Calculated properties

## a-TiO2 (4.1 OH/nm²), reaction O-H* + MoOF4 → O-MoOF3* + HF, in-plane cell area 1.46 nm²
HSE06-D3(BJ)//r²SCAN+rVV10 results
remark: r2SCAN+rVV10 missed its lab check on barriers; one patch of a glass that a learned potential made
activation barrier from the adsorbed state: 0.59 eV
transition-state level, with the zero of energy at the separated reactants: -0.79 eV

## the fifth transition state in the aqueous cleavage of the Si-Si bond of SiH2(OH)-Si(OH)3 (a cluster model of silicon) by HF2⁻, 3 further explicit waters, etchant at 1 mol/L, associative path; at this point: 2 H transfers
B3LYP-D4/C-PCM results
Si-Si bond distance (bond to the leaving group): 4.411 Å
unsigned wavenumber of the imaginary mode: 802 cm-1

## the gas-phase reaction InBr3 + H2O → InBr2(OH) + HBr
CCSD(T)//PBE0-D3(BJ) results
remark: not checked against measurements
enthalpy change of the reaction at 298 K: 97.8 kJ mol⁻¹

## gas-phase dissociative electron attachment e⁻ + AlMe2(PH3) → AlMe(PH3)⁻ + CH3
PBE0-D3(BJ)//ωB97X-D3(BJ) results
remark: not checked against measurements
reaction threshold energy from thermochemistry at 0 K: 2.04 eV

## gaseous Mo(OH)2I2
PBE0-D3(BJ)//ωB97X-D3(BJ) results
remark: the singlet is spin-contaminated, so the true gap may be twice this
spin-state splitting (singlet minus triplet): 34.9 kJ mol⁻¹

## wurtzite GaN with Zn on 4.17% of the cation sites and Nb on 2.08% of the cation sites, stress-free, one quasi-random Ga45Zn2NbN48 cell, uniform polarization reversal through the layered hexagonal structure
PBEsol results
remark: the same calculation in r2SCAN+rVV10 missed its lab check; real films switch at far lower fields
Ec (intrinsic, max. path slope, forward): 35.1 MV/cm
intrinsic coercive field for backward switching, from the steepest slope of the energy path: 35.1 MV/cm

## interstitial C at the (10 -9 -1 7)/(5 -11 6 7) asymmetric grain boundary (22°) of hcp Ru, number 31 of 101 candidate sites, most stable first, ranked by a machine-learned force field, solute areal density 0.84 nm⁻²
r2SCAN results
remark: the solute changed the boundary's structure
closest C-Ru approach: 1.89 Å
Bader charge of the C solute: -0.79 e
atomic volume of the C solute (Voronoi): 10.1 Å3

## gaseous CHCCHCCCHCHO
PBE0-D3(BJ) results
shortest C–H bond: 1.060 Å
longest C-H bond length: 1.11 Å
shortest carbon-carbon distance: 1.200 Å
d_max(C-C): 1.47 Å
d(C-O): 1.21 Å

## surface-hydroxylated (0001) α-Al2O3 (areal density of bridging OH = 15.3 nm⁻²), surface O atom (bonded to H and Al, and to Al of the adsorbate; donating 2 H bonds to O; 0.2 Å above the adsorbate-free surface's top heavy atom) beside the adsorbed product of the step O-SiMe3* + AlMe3 → O-AlMe2* + SiMe4 (earlier: SiMe3(NMe2) binds at O-H and loses NMe2 as HNMe2), adsorbed at a surface density of 0.73 × 10¹⁴ per cm²
PBEsol ΔSCF on r²SCAN+rVV10 geometries results
remark: its lab check passed, but had no case like this; the product may have lower forms
O 1s XPS binding energy referred to the vacuum level of the surface before adsorption and calibrated to a single measured peak: 536.12 eV
O 1s binding energy shift relative to the substrate peak: 1.78 eV

## 4H-SiC (P63mc), interstitial Au, in its lowest form at each charge
DD-r²SCAN results
remark: not checked against measurements
trap level Et − Ev (+1/-1): 2.40 eV
pressure derivative of the (+1/-1) level position above the valence-band maximum: 11 meV/GPa
pressure derivative of the (+1/-1) level depth below the conduction-band minimum: -8 meV/GPa

## B-decorated Σ7(321)/[-111] STGB in bcc-W, segregant areal density 1.06 nm^-2
PBEsol results
remark: the same calculation in r2SCAN missed its lab check
solute segregation energy from its most stable site in bulk W to the most favourable segregation site (negative for exothermic segregation): -3.49 eV

## gas-phase ion-pair formation e⁻ + MoCp(CO)2 → MoCp(CO)⁻ + CO⁺ + e⁻
B2GP-PLYP-D3(BJ)//ωB97X-D3(BJ) results
remark: not checked against measurements; a ground state's spin is unsure
reaction threshold energy from thermochemistry at 0 K: 15.59 eV

## zinc-blende gallium monoarsenide, B interstitial, q = +1, defect density 1×10²⁰ cm⁻³, RTA at 300 K, without phonon-carrier scattering
r²SCAN + T-matrix and Boltzmann transport results
remark: this method missed its lab check on dopants that give free carriers; the defect's scattering is probably a little low
cut-off frequency below which phonon modes account for 50% of the lattice heat conduction: 1.3 THz
mean free path below which phonons carry 50% of the heat: 240 nm

## β-trisilicon tetranitride (#176), P atom occupying a Si lattice site, total magnetic moment 0 μB for q = -1 and 1 μB for q = -2
DD-r²SCAN results
remark: it has rearranged away from the named sites; one charge is never the lowest (negative U); from an extrapolated curve; such barriers missed their lab check, and real ones can be far lower
ΔEb for electron capture, q = -1 (classical, from potential energy curves along the configuration coordinate): 0.09 eV
Marcus barrier for electron capture in charge state -1: 0.09 eV
Marcus barrier for hole capture in charge state -2: 1.76 eV

## glassy In2O3, O atom (neighbours In at 2.17 Å (which has 5 O), In at 2.22 Å (5 O), In at 2.28 Å (4 O), In at 2.32 Å (6 O); 3.64 Å from the defect) at an O vacancy (charge 0; the missing O was bonded to 3 In; nearest metals In at 1.5 Å, In at 1.8 Å, In at 3.0 Å, In at 3.6 Å and In at 3.7 Å), broadening of 1 eV, energy axis shifted so the ZnO peak matches experiment
LAK with a full core hole on r²SCAN geometries results
remark: such values missed their lab check; a learned potential made the glass
O K-edge absorption onset at a cross section of 0.25 Mb: 531.46 eV
intensity-weighted mean energy of the O K-edge absorption (528–548 eV): 537.61 eV
O K-edge XAS peak position (1st of 2 peaks): 533.4 eV
E_peak (O K-edge XAS, 2nd of 2 peaks): 536.7 eV

## LaRu3B2 (#191), structure optimized with r2SCAN
HSE06 + Boltzmann transport with a constant relaxation time results
remark: the same calculation in r2SCAN missed its lab check on Hall coefficients for a constant mean free path
ordinary Hall coefficient R0 at 295 K in a weak field parallel to a (negative for electron-like carriers): 0.827 ×10⁻¹⁰ m³/C
295 K low-field ordinary Hall coefficient (B along c, electrons negative, holes positive): 0.111 ×10⁻¹⁰ m³/C
ordinary RH at 295 K (low-field limit, directional average, negative if electron-like): 0.588 ×10⁻¹⁰ m³/C